Simulation summary

Crystal; Symmetry; Case; Functional; Remark; Result
Zr12V11BiC4; R3m; -; optB88-vdW; -; density of electronic states g(E) within roughly 0.4 eV on either side of the Fermi level 1.206 states/eV per atom
Mg2Rh2Al; P4/mbm; (100) surface, 9.4 Å film; r2SCAN; -; vacuum work function 3.67 eV
tetragonal FeLaRuSi2; I-4m2; (100) surface plane, 4.1 Å film; PBEsol; -; net magnetic moment μ 0.28 μB per atom
WCoGe; P-62m; -; HSE12s; -; computed VBM–CBM gap 0.00 eV
tetragonal Ag2Ba2Sr; P4/mbm; -; BEEF-vdW; -; density of electronic states g(E) within roughly 0.4 eV on either side of the Fermi level 0.796 states/eV per atom
tetragonal InIr2Nb2; P4/mbm; (100) surface plane, 3.8 Å film; rev-vdW-DF2; doubtful: it includes the strain energy of another functional's geometry; specific surface energy 2.23 J/m2
trigonal CsKSeTe; P3m1; -; LDA; -; volume 39.7 Å³/atom
orthorhombic FeAsO4 (ferric arsenate); Pmn21; Fe-site Ge, 1 in 4; vdW-DF2; not the ground state; "net spin magnetization integrated over the cell 14 Bohr magnetons; largest atomic spin magnetic moment 3.859 Bohr magnetons"
Y3WO7; C2221; Se substituting for O (site 2 of 5), 1 in 28; PBEsol; -; density of electronic states g(E) within roughly 0.4 eV on either side of the Fermi level 0.062 states/eV per atom
orthorhombic CsK2Lu4O2P4Rb; Amm2; -; HSE06; -; ΔE_mix vs. I4mm RbKLu2P2O and I4mm CsKLu2P2O 2.070 meV per atom
tetragonal O3SZn4; I-42m; (100) surface plane, 7.2 Å film; r2SCAN; -; ionization potential (IP) 4.85 eV
hexagonal C2GeHf4Si; P-6m2; neutral Si vacancy, 32-atom cell; HSE12; -; density of electronic states g(E) within roughly 0.4 eV on either side of the Fermi level 0.291 states/eV per atom
YCuPbS3; Pnma; Sn substituting for Pb, 1 in 8; vdW-DF-cx; doubtful: it includes the strain energy of another functional's geometry; substitutional energy 0.36 eV
monoclinic Ag2MgSe3SnTe; Cm; -; SevenNet-l3i5 (machine-learned potential); -; "arithmetic mean of the Voigt and Reuss shear moduli 11.84 GPa; E_VRH 32.42 GPa; highest Γ-point phonon frequency of the simulation cell 252.0 cm^-1; ΔE_mix vs. I-42m MgAg2SnTe4 and I-42m MgAg2SnSe4 7.067 meV per atom; isotropic Poisson ratio (VRH) 0.369; longitudinal wave speed c_L in a polycrystal 3.369 km/s"
SrMgIn3; I-4m2; -; HISS; -; computed VBM–CBM gap 0.00 eV
LiZrRhSn; F-43m; -; PBEsol; -; bulk elastic modulus 137 GPa
monoclinic Al3As3In2P2; Cm; neutral Al-on-P antisite (next to 4 Al), 30-atom cell, from the pure elements; r2SCAN; -; defect formation energy 4.09 eV
vacancy-ordered double perovskite rubidium hafnium chloride; Fm-3m; Hf-site Te, 1 in 4; r2SCAN; -; "computed largest energy gap near the Fermi level 3.561 eV; computed HOMO-LUMO energy gap ΔE_HL 3.561 eV"
La3CrAl3Ge2; P-62m; (10-10) surface, 12.4 Å film; HSE06; -; computed VBM–CBM gap 0.00 eV
rhombohedral Li7O6Ta; R3; Li-site As (site 1 of 3), 1 in 14; SOGGA11; doubtful: it includes the strain energy of another functional's geometry; substitutional energy 6.38 eV
monoclinic CdCu2SSe3Sn; Cm; Se-site As (site 2 of 2), 1 in 12; PBEsol; -; substitutional energy 1.06 eV
monoclinic Ca3Pt4Si2; C2/m; Si-site Ga, 1 in 6; MACE-MPA-0 (machine-learned potential); -; substitutional energy 0.33 eV
rhombohedral S9TaTeW4; R3m; neutral Te-on-W antisite (site 1 of 4), 45-atom cell, from the pure elements; r2SCAN; doubtful: it includes the strain energy of another functional's geometry; defect formation energy 6.12 eV
hexagonal HfSi2 (hafnium disilicide); P6222; (0001) surface plane, 11.3 Å film; HSE06; doubtful: it includes the strain energy of another functional's geometry; specific surface energy 1.94 J/m2